substitutional Co on the Mo sublattice at the (211) twin boundary in C11b MoSi₂, solute coverage of one atom per 0.85 nm² by DFT-r2SCAN (remark: not checked against measurements) => Rice-Wang change in the work of separation per solute atom (negative if embrittling) (solute at its most stable site on either fracture surface) -1.55 eV, change in the work of separation per area (solute at its most stable site on either fracture surface) -0.29 J/m², free-surface segregation energy from a substitutional site in bulk MoSi2 (negative if bound) (solute at its most stable site on either fracture surface) -2.34 eV
Rh at the coincidence interface of Cu(111) with bcc Ta(110), one solute atom per 0.78 nm², matched at 14:10 surface cells, rotated by 10.2°, Ta strained by 3.1% and -2.7% by RPBE (remark: the same calculation in r2SCAN missed its lab check; an idealized interface, with no sites tried inside the Ta; the conductor would break within itself first) => Rice-Wang change in the work of separation per solute atom (negative if embrittling) (solute on the Cu fracture surface) 0.97 eV
Mg-doped Σ11 (332)[1-10] symmetric tilt grain boundary in fcc Cu, solute coverage of one atom per 1.20 nm² by DFT-r2SCAN (remark: only its sign was checked against measurements) => Rice-Wang change in the work of separation per solute atom (negative if embrittling) (solute left where the cleavage finds it) -0.22 eV, change in the work of separation per area (solute left where the cleavage finds it) -0.03 J/m²
O solute at the Mo(110)∥BLG coincidence-lattice interface, solute coverage of one atom per 1.12 nm², surface unit cells matched 16:22, relative rotation 6.2°, -0.1% and -2.6% strain on graphene by rev-vdW-DF2 (remark: the same calculation in r2SCAN missed its lab check; an idealized interface, with no sites tried inside the graphene) => Rice-Wang change in the work of separation per solute atom (negative if embrittling) (solute on the Mo fracture surface) -0.97 eV
S at the coincidence interface of Cu(111) with two sheets of 2H-MoS2, one solute atom per 1.04 nm², matched at 19:12 surface cells, rotated by 6.6°, MoS2 strained by -0.2% and -0.2% by r2SCAN+rVV10 (remark: the same calculation in r2SCAN missed its lab check; an idealized interface, with no sites tried inside the MoS2) => Rice-Wang change in the work of separation per solute atom (negative if embrittling) (solute on the Cu fracture surface) -1.18 eV, change in the work of separation per area (solute on the Cu fracture surface) -0.18 J/m²
W substituting for Sc at the coincidence interface of Al3Sc(111) with Ru(0001), one solute atom per 0.87 nm², matched at 3:13 surface cells, rotated by 16.1°, Ru strained by 2.7% and 2.7% by RPBE (remark: the same calculation in r2SCAN missed its lab check; an idealized interface, with no sites tried inside the Ru; the conductor would break within itself first) => Rice-Wang change in the work of separation per solute atom (negative if embrittling) (solute on the Ru fracture surface) 2.84 eV
Sb at the coincidence boundary between Cu (111) and Ru (0001), interfacial solute density of one atom per 0.72 nm², 13:12 surface cells in coincidence at 16.1°, ruthenium layer strained by -2.7% and -2.7% by DFT-PBEsol (remark: the same calculation in r2SCAN missed its lab check; an idealized interface, with no sites tried inside the Ru; the conductor would break within itself first) => Rice-Wang change in the work of separation per solute atom (negative if embrittling) (solute on the Ru fracture surface) -1.75 eV
Mn occupying Si sites at the coincidence-lattice interface of tetragonal WSi₂(110) against Ti-terminated TiN(111), solute coverage 1 atom per 0.71 nm², 4:9 coincidence cell, 0.2° rotation, TiN strained 1.2% and 0.4% by DFT-r2SCAN (remark: this method missed its lab check; an idealized interface, with no sites tried inside the TiN; the conductor would break within itself first) => Rice-Wang change in the work of separation per solute atom (negative if embrittling) (solute on the TiN fracture surface) 0.98 eV, change in the work of separation per area (solute on the TiN fracture surface) 0.22 J/m²
As at the Σ3 (110) twist grain boundary in bcc Mo, one solute atom per 0.84 nm² by DFT-r2SCAN (remark: only its sign was checked against measurements) => Rice-Wang change in the work of separation per solute atom (negative if embrittling) (solute at its most stable site on either fracture surface) -2.36 eV, change in the work of separation per area (solute at its most stable site on either fracture surface) -0.45 J/m²
Nb at the coincidence interface of Mo(110) with N-terminated WC-type TaN(0001), one solute atom per 1.05 nm², matched at 15:14 surface cells, rotated by 0.4°, TaN strained by 1.4% and -0.7% by DFT-PBEsol (remark: the same calculation in r2SCAN missed its lab check; an idealized interface, with no sites tried inside the TaN; the fracture surfaces are metastable) => Rice-Wang change in the work of separation per solute atom (negative if embrittling) (solute on the Mo fracture surface) 0.34 eV
N at the coincidence-site-lattice interface Ru(0001)/β-Si₃N₄(0001), solute coverage 1 atom per 1.58 nm², 25:3 coincidence cell, 30° rotation, Si₃N₄ strained 2.6% and 2.6% by DFT-r2SCAN (remark: this method missed its lab check; an idealized interface, with no sites tried inside the Si3N4; the fracture surfaces are metastable; includes a transfer of charge that parted faces wouldn't have) => Rice-Wang change in the work of separation per solute atom (negative if embrittling) (solute on the Si3N4 fracture surface) 1.72 eV, change in the work of separation per area (solute on the Si3N4 fracture surface) 0.17 J/m²
Ti substituting for Al at the coincidence interface of RuAl(110) with Si-terminated 3C-SiC(111), solute coverage 1 atom per 1.64 nm², 13:20 coincidence cell, 16.1° rotation, SiC strained 0.8% and -1.3% by DFT-r2SCAN (remark: this method missed its lab check; an idealized interface, with no sites tried inside the SiC; the host has moments that may be an artifact) => Rice-Wang change in the work of separation per solute atom (negative if embrittling) (solute on the RuAl fracture surface) -0.01 eV, change in the work of separation per area (solute on the RuAl fracture surface) 0.00 J/m²
Mg_Sc at the Σ11 (113)[1-10] symmetric tilt boundary in L1_2-ordered Al₃Sc, solute coverage of one atom per 1.11 nm² by DFT-r2SCAN (remark: not checked against measurements) => Rice-Wang change in the work of separation per solute atom (negative if embrittling) (solute at its most stable site on either fracture surface) -0.56 eV, change in the work of separation per area (solute at its most stable site on either fracture surface) -0.08 J/m², free-surface segregation energy from a substitutional site in bulk Al3Sc (negative if bound) (solute at its most stable site on either fracture surface) -1.24 eV
Sb substituting for Si at the coincidence interface of tetragonal MoSi2(110) with N-terminated wurtzite AlN(000-1), one solute atom per 0.71 nm², matched at 4:9 surface cells, rotated by 0.1°, AlN strained by -2.8% and -3.1% by RPBE (remark: the same calculation in r2SCAN missed its lab check; an idealized interface, with no sites tried inside the AlN; may depend strongly on the coverage; the conductor would break within itself first; the fracture surfaces are metastable; includes a transfer of charge that parted faces wouldn't have) => Rice-Wang change in the work of separation per solute atom (negative if embrittling) (solute on the AlN fracture surface) -4.25 eV
Cl substituting for Si at the coincidence interface of C54 TiSi2(001) with bcc Ta(110), one solute atom per 1.18 nm², matched at 6:15 surface cells, rotated by 10.7°, Ta strained by 1.6% and 0.2%, with a the shortest axis and c the longest by DFT-r2SCAN (remark: this method missed its lab check; an idealized interface, with no sites tried inside the Ta; the conductor would break within itself first) => Rice-Wang change in the work of separation per solute atom (negative if embrittling) (solute on the TiSi2 fracture surface) -2.46 eV, change in the work of separation per area (solute on the TiSi2 fracture surface) -0.33 J/m²
Mg substituting for Co at the coincidence interface of Si-terminated CoSi₂(111) with Ta-terminated WC-type TaN(0001), solute coverage 1 atom per 0.86 nm², 7:12 coincidence cell, 10.9° rotation, TaN strained -2.2% and -2.2% by DFT-PBEsol (remark: the same calculation in r2SCAN missed its lab check; an idealized interface, with no sites tried inside the TaN; the conductor would break within itself first) => Rice-Wang change in the work of separation per solute atom (negative if embrittling) (solute on the CoSi2 fracture surface) -1.21 eV
Zr substitutional for Cu at the θ-CuAl₂ (211) twin boundary, solute coverage of one atom per 0.74 nm² by RPBE (remark: not checked against measurements; a lower, rearranged form isn't counted; may depend strongly on the coverage) => Rice-Wang change in the work of separation per solute atom (negative if embrittling) (solute left where the cleavage finds it) 0.42 eV
C at the Σ3 (112)[1-10] symmetric tilt grain boundary in bcc W, one solute atom per 0.74 nm² by RPBE (remark: only its sign in r2SCAN was checked against measurements) => Rice-Wang change in the work of separation per solute atom (negative if embrittling) (solute at its most stable site on either fracture surface) -0.34 eV
Ni-for-W substitution at the (112)[1-10] symmetric tilt grain boundary in WSi₂ with the C11b structure, solute coverage of one atom per 0.82 nm² by RPBE (remark: not checked against measurements) => Rice-Wang change in the work of separation per solute atom (negative if embrittling) (solute at its most stable site on either fracture surface) -1.53 eV
Ir at the coincidence-site interface joining Mo(001) to TiN(001), solute coverage 1 atom per 0.79 nm², 8:9 coincidence cell, 45° rotation, TiN strained -0.7% and -0.7% by DFT-PBEsol (remark: the same calculation in r2SCAN missed its lab check; an idealized interface, with no sites tried inside the TiN) => Rice-Wang change in the work of separation per solute atom (negative if embrittling) (solute on the Mo fracture surface) 1.14 eV
hcp Ru (11-21)[1-100] symmetric tilt grain boundary containing Nb, solute coverage of one atom per 0.84 nm² by DFT-r2SCAN (remark: only its sign was checked against measurements; the host has moments that may be an artifact) => Rice-Wang change in the work of separation per solute atom (negative if embrittling) (solute at its most stable site on either fracture surface) -0.37 eV, change in the work of separation per area (solute at its most stable site on either fracture surface) -0.07 J/m²
Ta substituting for Si at the coincidence CoSi₂–bilayer graphene interface (Si-terminated CoSi₂(111)), solute coverage of one atom per 1.10 nm², surface unit cells matched 3:7, relative rotation 10.9°, 0.1% and 0.1% strain on graphene by rev-vdW-DF2 (remark: the same calculation in r2SCAN missed its lab check; an idealized interface, with no sites tried inside the graphene) => Rice-Wang change in the work of separation per solute atom (negative if embrittling) (solute on the CoSi2 fracture surface) 0.00 eV
Au at the Cu(111)/3C-SiC(111) coincidence interface with Si-terminated SiC, solute coverage 1 atom per 0.72 nm², 13:9 coincidence cell, 13.9° rotation, SiC strained -1.4% and -1.4% by DFT-r2SCAN (remark: this method missed its lab check; an idealized interface, with no sites tried inside the SiC; the conductor would break within itself first; includes a transfer of charge that parted faces wouldn't have) => Rice-Wang change in the work of separation per solute atom (negative if embrittling) (solute on the SiC fracture surface) -0.14 eV, change in the work of separation per area (solute on the SiC fracture surface) -0.03 J/m²
interstitial B at the Σ9 (221)[1-10] symmetric tilt grain boundary in CsCl-type RuAl, one solute atom per 0.80 nm² by DFT-PBEsol (remark: not checked against measurements; the fracture surfaces are metastable) => Rice-Wang change in the work of separation per solute atom (negative if embrittling) (solute at its most stable site on either fracture surface) -0.41 eV